| formula | symmetry | system | method | result |
|---|---|---|---|---|
| cubic LiTaCoGa(110) surface | F-43m | 6.2 Å film | r2SCAN+rVV10 | work function φ 3.58 eV |
| orthorhombic MgZnGa2Al2O8 | Imm2 | - | BLYP | CBM effective mass 0.32 mₑ |
| tetragonal Ga2Se2Te | I4_1md | Sb at the Te position, 1 in 6 | HISS | calculated largest spacing between adjacent energy levels near the Fermi level 1.573 eV; calculated HOMO-LUMO energy gap ΔEHL 1.573 eV; net μ_spin per cell 1 μ_B; max. atomic spin moment ms 0.390 μ_B |
| orthorhombic KTlCu2Cl4(010) surface | I222 | 14.7 Å film | r2SCAN meta-GGA | surface energy per unit area 0.20 J/m2 |
| monoclinic MgCd3Hf4Pt6 | Pm | - | r2SCAN meta-GGA | density ρ 14.04 g cm⁻³; mean nearest-neighbour (NN) spacing 2.723 Å; length of lattice vector a 7.830 Å; b lattice parameter 4.560 Å; length of lattice vector c 7.898 Å; β (conventional cell) 109.6 deg |
| hexagonal Ag2PdSn | P-6m2 | - | DFT (PBEsol) | density of electronic states g(E) within roughly 0.4 eV on either side of the Fermi level 0.486 states/eV per atom |
| tetragonal Co4NiIn5 | P4/mmm | - | r2SCAN meta-GGA | density of electronic states g(E) within roughly 0.2 eV on either side of the Fermi level 0.537 states/eV per atom; spin polarisation in the vicinity of the Fermi level -25.88 %; max. atomic spin moment ms 1.046 μ_B |
| monoclinic copper germanate (CuGeO3) | P2_1/c | (010) face, 13.5 Å film | r2SCAN+D3(BJ) | ionisation energy 6.94 eV |